First-principles data

LDA predicts that monoclinic Cu2Al2SeS3 (#5) (ε = +2% along [010], all other strain components zero) has a total energy per atom referenced to zero strain of 2.778 meV/atom and a longitudinal stress in uniaxial tension (+) or compression (−) of 2.395 GPa.
GGA-PBEsol gives HgMg3Se3Te (P3m1) (+1.2% biaxial strain in the (11-20) plane) a total energy per atom referenced to zero strain of 1.476 meV/atom and an average in-plane normal stress (+ tensile, − compressive) of 0.709 GPa.
mBEEF predicts that GeSi3 (P3m1) (+1.2% biaxial strain in the (0001) plane) has a total energy per atom referenced to zero strain of 4.204 meV/atom and an average in-plane normal stress (+ tensile, − compressive) of 2.780 GPa.
r²SCAN predicts that triclinic CaAuF5 (#2) (ε_biax = -0.5% in the (001) plane) has a total energy per atom referenced to zero strain of 0.170 meV/atom and an average in-plane normal stress (+ tensile, − compressive) of -0.321 GPa.